Q: What does PBEsol give for GaB₃N₄ (space group Pm) (with the lattice vectors of ScB₃N₄)?
A: The theoretical minimum vertical band gap is 1.426 eV.

Task: estimate the LDA result for full-Heusler TaFe₂Al (under 16 GPa pressure).
Answer: theoretical minimum vertical band gap 0.252 eV

Q: What does HISS give for Al₄PAsSb₂ (space group R3m)?
A: The theoretical minimum vertical band gap is 1.542 eV.

Q: What does LDA give for ZnGa2Se2 (space group R-3m)?
A: The theoretical minimum vertical band gap is 0.380 eV.

Q: What does PBEsol give for GaN ((101̄0) in-plane biaxial strain of +3%, no out-of-plane cell relaxation)?
A: The theoretical minimum vertical band gap is 1.353 eV.
As measured, unstrained GaN (2H, P63mc) has a band gap of 3.4 eV.

Task: estimate the GW (G0W0@HSE06) result for TiSnS₄ (space group I4̄).
Answer: theoretical minimum vertical band gap 2.967 eV

Task: estimate the r2SCANh result for C₆H₄ClNO₂ (space group P1) (under 1 GPa pressure).
Answer: theoretical minimum vertical band gap 4.330 eV

Q: What does HSE06 give for R-Nb2O5 (space group C2/m) (-2% uniaxial strain along [010])?
A: The theoretical minimum vertical band gap is 4.378 eV.
When unstrained Nb2O5 (orthorhombic, Pbam) is measured, the band gap is 3.5 eV.

Q: What does HSE06 give for CaZnOS (space group P6₃mc) ([112̄0] axis strained uniaxially by +0.75%)?
A: The theoretical minimum vertical band gap is 4.035 eV.
Measurements on unstrained CaZnOS (hexagonal, P63mc) find a band gap of 3.7 eV.

Q: What does DD-PBE0 give for AlSiCN (space group P3m1) (under 2 GPa pressure)?
A: The theoretical minimum vertical band gap is 5.597 eV.

Task: estimate the GW (G0W0@HSE06) result for Zr3SSe5 (space group P3m1).
Answer: theoretical minimum vertical band gap 2.022 eV

Q: What does HSE06 give for BaLu₂O₄ (space group Fd3̄m)?
A: The theoretical minimum vertical band gap is 4.931 eV.